MnCu<sub>4</sub>In (P6<sub>3</sub>mc), (10-10)-oriented surface, 4.2 Å film | DFT-PBEsol | work function φ 4.3 eV
LaHf<sub>2</sub>Ir<sub>2</sub> (I4/mmm), (100)-oriented surface, 8.9 Å film | DFT (LDA) | work function φ 3.9 eV
IrF<sub>3</sub> (R-3c), (10-10)-oriented surface, 4.3 Å film | DFT-HSE06 | calculated band gap 0.0 eV
RaAg2SnSe4 (I222), neutral Se-on-Ag antisite, 32-atom cell, from the pure elements | TM (remark: doubtful: it includes the strain energy of another functional's geometry) | E<sub>f</sub> 0.6 eV
Mg<sub>2</sub>LaZn<sub>2</sub> (I4/mmm) | r2SCAN+SOC | average volume per atom 23 Å^3/atom
zircon-type ZrSiO<sub>4</sub>, Be<sub>Si</sub> defect, 25% Be | HISS | calculated largest gap near E<sub>F</sub> 4.717 eV | calculated energy separation between the highest filled and lowest empty states 0.544 eV | net spin magnetic moment per cell 2 Bohr magnetons | maximum spin magnetic moment on a single atom 0.405 Bohr magnetons [measured: undoped ZrSiO4 (body-centred tetragonal, I41/amd): band gap = 6.5 eV (approximate)]
MoIr<sub>2</sub> (Pnma), (100)-oriented surface, 7.1 Å film | HSEsol | work function φ 5.1 eV
β-TeI (C2/m), 2D form, 1 layer | r2SCAN+D3(BJ) | direction-averaged hole mass m<sub>h</sub> (harmonic mean) 0.605 mₑ
SnPtS2Se2 (C2/m), sheet, 2 layers | DFT (LDA) | cleavage energy E<sub>cl</sub> 0.3 J m⁻²
Ge<sub>4</sub>S<sub>2</sub>SeTe (R3m), (11-20)-oriented surface, 5.9 Å film | PET-OMat-S (machine-learned potential) | surface energy σ 0.3 J m⁻²
MgNiO2 (Pmmm), Cl substituting for O (next to 4 Mg and 2 Ni), 1 in 24 | DFT-PBEsol | substitution energy E<sub>sub</sub> 4.1 eV
WMo<sub>2</sub>Si<sub>6</sub> (Fmmm), (001)-oriented surface, 6.8 Å film | DFT-PBEsol | DOS within ~0.2 eV of E<sub>F</sub> 0.612 states/eV per atom
TaSn2 (P6222) | MACE-MPA-0 (machine-learned potential) | heat of formation 0.1 eV/atom
TaPt<sub>2</sub>Ni (Pmmn), Nb<sub>Ta</sub> defect, 1 in 8 | DFT-HSE06 | DOS within ~0.4 eV of E<sub>F</sub> 0.353 states/eV per atom
Sr2Pt2InSn3 (Cm), (010) surface, 6.6 Å film | DFT-HSE06 | work function φ 3.7 eV
In2Ga5P6As (P1), neutral Ga vacancy (site 1 of 5), 42-atom cell, from the pure elements | DFT-PBEsol (remark: doubtful) | E<sub>f</sub> 4.0 eV